Simulation summary

Calculations on Co2PI (P-6m2) with SevenNet-0 (machine-learned potential) yield a volume per atom of 16.9 Å³/atom.
Calculations on Cu7Ni (Fm-3m) (-0.8% biaxial strain in the (001) plane) with EAM (force field) yield a volume per atom of 11.7 Å³/atom.